Computed values

| Compound | Symmetry | System | Method | Remark | ΔE_sub [eV] |
|---|---|---|---|---|---|
| AISe | R-3m | cadmium-for-indium substitution, 1/7 substitution | DFT-HSE06 | doubtful: it includes the strain energy of another functional's geometry | 0.79 |